Computed values

| Compound | Case | Method | Result |
|---|---|---|---|
| rhombohedral perovskite lanthanum aluminium oxide | silicon–nitrogen complex (Si_Al–N_O), charge +4, C1 symmetry | PBEsol at r2SCAN's lattice | ⟨d(Si–O)⟩ over 3 O neighbors of the defect Si 1.613 angstrom; ⟨d(N–O)⟩ over 2 O neighbors of the defect N 1.451 angstrom |
| theta-aluminum(III) oxide | silicon–nitrogen complex (Si_Al–N_O), charge +1, at a 3-fold site of O, C1 symmetry | PBEsol at r2SCAN's lattice | ⟨d(Si–O)⟩ over 3 O neighbors of the defect Si 1.663 angstrom; nitrogen–silicon bond distance in the defect center 1.715 angstrom |